DFT results

At the r²SCAN+rVV10 level, an N atom (in Cl4H3N2Si2; bonded to 2 H and N; donating an H bond to N) of the adsorbed product of the step N-Si(SiCl3)Cl2* + N2H4 → N-Si(SiCl3)Cl(NHNH2)* + HCl (earlier: Si2Cl6 binds at N-H and loses Cl as HCl; SiCl3 = trichlorosilyl) on β-Si$_{3}$N$_{4}$(0001) surface with 6.0 NH$_{2}$ and 6.0 NH groups per nm² (adsorbed at an areal density of 0.67/nm²) (remark: the product may have lower forms) shows a distance from N to its nearest bonded H neighbour of 1.01 Å, a max. N-H bond distance of 1.02 Å, a length of the N–N bond of 1.43 Å, a donated H-bond length (H···N) of 2.25 Å and a height h above the top non-H atom of the adsorbate-free slab of 1.9 Å.